With HSE06 on HSE06+D3(BJ) geometries, we obtain for a B atom (bonded to 3 N at 1.44 Å; 5.1 Å into the h-BN from the interface) in a stack of h-BN on monolayer WSe2 (remark: one small model of the interface) an intrinsic-atomic-orbital (IAO) charge of B (ground state) of 0.46 e.